First-principles data

formula, space group, system, theory, remark, result
niobium nitride (NbN), #187, "Zn replacing N (Zn_{N}), rich limits set by the pure elements or spontaneous vacancies, ignoring other compounds", optB86b-vdW on r2SCAN geometries, not checked against measurements, "Zn impurity formation energy in the Nb-rich limit, referenced to bulk Zn 5.83 eV; Zn impurity formation energy in the N-rich limit, referenced to bulk Zn 8.50 eV"
the aqueous cleavage of the Si-N bond of SiF3-NHSi(NH2)3 (a cluster model of silicon nitride) by water, -, "3 further explicit waters, in pure water, associative path", LC-ωPBE-D3(BJ)/SMD//B3LYP-D4, this method missed its lab check, "ΔGRC relative to isolated reactants (T = 25 °C) 12.9 kJ mol⁻¹; Gibbs free energy at 25 °C of adduct intermediate Int1 referenced to the infinitely separated reactants 6.2 kJ mol⁻¹; G_rel of intermediate 2 (adduct, 25 °C, reference: reactants at infinite separation) -43.7 kJ mol⁻¹; relative Gibbs energy of the third transition state (hydrogen transfer, 25 °C, separated reactants = 0) 8.9 kJ mol⁻¹; Gibbs energy of the third reaction intermediate (adduct) minus the summed Gibbs energies of the individual reactants at 25 °C -22.4 kJ mol⁻¹; G_TS4 − ΣG(isolated reactants) at 25 °C (cleavage of the Si–N bond and transfer of H) -5.6 kJ mol⁻¹"
"Cd-doped γ-InSe (space group R3m), 6.25% Cd on the In sublattice, 1.1×10²¹ cm⁻³", -, "bulk layered crystal, periodic array of neutral dopants, site beside 3 Se and 1 In (in its layer's lower half, along z), at the undoped r2SCAN+rVV10 lattice, site symmetry 3m, no spin-orbit coupling", r2SCAN on r2SCAN+rVV10 geometries, "not checked against measurements; another form is close in energy, and other methods may prefer it; the mass is rough, as the band is strongly mixed", band velocity at the Fermi surface normalized to the undoped band's (corrected for the dopant array's band folding) 0.96
HZO (HfZrO4), #7, "Al–Ti defect pair (Al_{Zr}–Ti_{Hf}), polar orthorhombic phase, Hf and Zr in alternate (001) planes, charge -1, atom: Ti with 7 O at 1.89 to 2.62 Å, part of the defect", r2SCAN ΔSCF, "such values missed their lab check, which had only other elements", Ti 2p core-level binding energy shift relative to substitutional Ti on the Hf site in charge state 0 -0.39 eV; initial-state contribution to the Ti 2p core-level shift relative to substitutional Ti on the Hf site in charge state 0 -0.49 eV; core-hole screening contribution to the Ti 2p binding-energy shift with respect to substitutional Ti_Hf with charge 0 0.10 eV